Q: What does PW6B95-D3(BJ)//ωB97X-D3(BJ) give for the pre-reaction complex of the gas-phase oxidative addition IrCl(CO)$_2$ + NH$_3$ → IrH(NH$_2$)Cl(CO)$_2$ (2S+1 = 1) (remark: not checked against measurements)?
A: The H − H(separated reactants) at 298 K is -155.5 kJ mol⁻¹.

Task: estimate the PW6B95-D3(BJ)//ωB97X-D3(BJ) result for the reactant complex of the gas-phase ligand exchange Ti(N(CH3)2)4 + AlH3 → TiH(N(CH3)2)3 + AlH2(N(CH3)2) (2S+1 = 1) (remark: not checked against measurements).
Answer: H − H(separated reactants) at 298 K -140.1 kJ mol⁻¹

Q: What does PW6B95-D3(BJ)//ωB97X-D3(BJ) give for the product complex for the gas-phase ligand-exchange reaction MoF$_6$ + Zn(C$_2$H$_5$)$_2$ → Mo(C$_2$H$_5$)F$_5$ + Zn(C$_2$H$_5$)F (2S+1 = 1) (remark: not checked against measurements)?
A: The H − H(separated reactants) at 298 K is -126.3 kJ mol⁻¹.

Q: What does r2SCAN-D4//ωB97X-D3(BJ) give for the prereaction complex for the ligand exchange Ir(CH$_2$CHCH$_2$)(CO)$_3$(g) + BH$_3$(g) → IrH(CO)$_3$(g) + BH$_2$CH$_2$CHCH$_2$(g) (2S+1 = 1) (remark: not checked against measurements)?
A: The H − H(separated reactants) at 298 K is -48.4 kJ mol⁻¹.

Q: What does r2SCAN-D4//ωB97X-D3(BJ) give for the reactant complex of the gas-phase ligand exchange Ir(C2H4)2Cp + AlCl3 → Ir(C2H4)2Cl + AlCpCl2 (2S+1 = 1) (remark: not checked against measurements)?
A: The H − H(separated reactants) at 298 K is -118.5 kJ mol⁻¹.

Q: What does PBE0-D3(BJ)//ωB97X-D3(BJ) give for the product complex of the gas-phase oxygen transfer RhCl(PF3) + N2O → RhOCl(PF3) + N2 (triplet) (remark: not checked against measurements)?
A: The H − H(separated reactants) at 298 K is -165.4 kJ mol⁻¹.

Q: What does PBE0-D3(BJ)//ωB97X-D3(BJ) give for the product complex of the gas-phase protolysis Rh(cod)Cp + CH3OH → Rh(CH3O)(cod) + CpH (singlet; cod: 1,5-cyclooctadiene) (remark: not checked against measurements)?
A: The H − H(separated reactants) at 298 K is 87.7 kJ mol⁻¹.

Task: estimate the PBE0-D3(BJ)//ωB97X-D3(BJ) result for the reactant complex of the gas-phase protolysis Cu(acac)2 + HCOOH → Cu(HCOO)(acac) + Hacac (doublet; Hacac: acetylacetone (enol), acac: acetylacetonate) (remark: not checked against measurements).
Answer: H − H(separated reactants) at 298 K -50.8 kJ mol⁻¹

Q: What does PW6B95-D3(BJ)//ωB97X-D3(BJ) give for an intermediate of the gas-phase ligand exchange Ir(acac)(CO)2 + SiH3N(CH3)2 → Ir(N(CH3)2)(CO)2 + SiH3OC(CH3)(CHC(CH3)(O)) (singlet, with both the old and the new bonds; acac: acetylacetonate) (remark: not checked against measurements)?
A: The H − H(separated reactants) at 298 K is 7.8 kJ mol⁻¹.

Q: What does ωB97M-V//ωB97X-D3(BJ) give for the product complex for the gas-phase ligand-exchange reaction TiF$_4$ + Al(C$_2$H$_5$)$_3$ → Ti(C$_2$H$_5$)F$_3$ + Al(C$_2$H$_5$)$_2$F (2S+1 = 1) (remark: not checked against measurements)?
A: The H − H(separated reactants) at 298 K is -148.5 kJ mol⁻¹.

Q: What does PBE0-D3(BJ)//ωB97X-D3(BJ) give for the product complex for the gas-phase ligand-exchange reaction TiF$_4$ + Al(CH$_3$)$_3$ → Ti(CH$_3$)F$_3$ + Al(CH$_3$)$_2$F (2S+1 = 1) (remark: not checked against measurements)?
A: The H − H(separated reactants) at 298 K is -120.6 kJ mol⁻¹.

Task: estimate the ωB97M-V//ωB97X-D3(BJ) result for the reactant complex (RC) of Al(CH$_3$)$_3$(g) + Si(OCH$_3$)(OSiH$_3$)$_3$(g) → Al(OSi(OSiH$_3$)$_3$)(CH$_3$)$_2$(g) + C$_2$H$_6$(g) (singlet; second reactant: a molecular model of a methoxy group; surface modeled: silica) (remark: not checked against measurements).
Answer: H − H(separated reactants) at 298 K -79.2 kJ mol⁻¹